{"formula": "Ru-Fe-Ni-Al compound RuFeNiAl", "sg": "F-43m, cubic", "xc": "LDA", "magnetization M [μB/atom]": 0.98}
{"formula": "Sc4InB2N7", "sg": "Cm, monoclinic", "xc": "PBEsol", "remark": "doubtful: it includes the strain energy of another functional's geometry", "ΔH_f [eV/atom]": -1.10}